Computed values

compound, symmetry, method, cohesive energy of the solid [eV per atom], measured
trigonal TeAsF, "P3m1, #156", AFQMC, 2.870, -
AgCNS, R3m, AFQMC, 4.313, -
monoclinic ordered Si0.75Ge0.25N, "Pm, #6", AFQMC, 5.447, -
tetragonal AgGaGeO4, "I-4, #82", AFQMC, 4.548, -
beta-NaN3, -, AFQMC, 3.938, -
monoclinic In2SSe2, "Cm, #8", AFQMC, 3.370, -
PbS, P4/nmm, AFQMC, 3.636, "PbS (Fm-3m): cohesive energy 574.2 kJ/mol (298.15 K, atomisation enthalpy at 298 K)"
rhombohedral Sr2SCl2, "R-3m, #166", AFQMC, 4.470, -